Computed values

formula  symmetry  case  functional  remark  ⁹¹Zr quadrupole coupling constant C<sub>Q</sub> [MHz]
monoclinic ZrO<sub>2</sub>  P2<sub>1</sub>/c, no. 14  oxygen–titanium defect pair (O<sub>i</sub>–Ti<sub>Zr</sub>), charge -1, spin 1/2, about C1 symmetry, nucleus: Zr with 7 O at 2.06 to 2.28 Å, 3.2 Å from the atom with the most spin  PBEsol on HSE06 geometries  this charge is never the stable one; the sign means little, as η is near 1  -19.6